Computed values

Compound  Theory  Remark  Result
orthorhombic Ba<sub>3</sub>P<sub>4</sub>(110) on cubic PbS(100)  r2SCAN+rVV10  -  work of separation (WoS) 0.626 J/m²; shortest interatomic distance across the interface 2.80 Å; interface dipole potential -1.17 eV
Sn(100) in contact with V-ended 211 MAX-type V<sub>2</sub>AlC(0001)  r2SCAN+rVV10  -  interfacial cleavage energy 3.48 J/m²; work of adhesion (limited to the metal's work of cohesion) 1.19 J/m²; contact angle 0 °; interface distance d<sub>int</sub> 2.24 Å
Fd-3m NdMg2(110) on Im-3m Mo(110)  r2SCAN+rVV10  -  work of separation (WoS) 2.91 J/m²; shortest interatomic distance across the interface 2.71 Å; Φ(NdMg<sub>2</sub>) − Φ(Mo) -1.51 eV
hexagonal Dy(10-10) on cubic CaS(100)  r2SCAN+rVV10  this method failed a lab check: work of separation  work of separation (WoS) 0.871 J/m²